ZnMg2O3 (P-6m2, no. 187)
functional: SevenNet-l3i5 (machine-learned potential)
enthalpy of formation: -2.2 eV atom⁻¹

Al2BaB2O7 (R32, no. 155), +3% equibiaxial strain in (0001), other strain components zero
functional: PBEsol
static εr: 7